Simulation summary

When AlMe3 adsorbed on chlorinated rutile TiO2(110), with 2.6 terminal Cl and 2.6 bridging Cl per nm² (coverage 0.87 per nm², intact) is calculated with r²SCAN+rVV10 (remark: at best metastable, as a reacted form is lower in r2SCAN+rVV10), the d_min(Al_ads-Cl_surf) is 2.28 Å, the d_min(C_ads-Ti_surf) is 2.16 Å and the largest change in Al–C bond distance upon adsorption is 0.346 Å.